Compound, Case, Theory, Remark, Result
gaseous Ga(OAc)3, name: tris(acetato)gallium, G0W0@ωB97X-D3(BJ)//ωB97X-D3(BJ), not checked against measurements, "electron binding energy of occupied level 20, numbered downward from the highest with degenerate levels taken together 26.6 eV; electron binding energy of occupied level 21, numbered downward from the highest with degenerate levels taken together 30.6 eV; electron binding energy of occupied level 22, numbered downward from the highest with degenerate levels taken together 33.8 eV"
gaseous InCl2(NMe2), name: dichloro(dimethylamido)indium, G0W0@ωB97X-D3(BJ)//ωB97X-D3(BJ), not checked against measurements, "electron binding energy of occupied level 20, numbered downward from the highest with degenerate levels taken together 28.0 eV"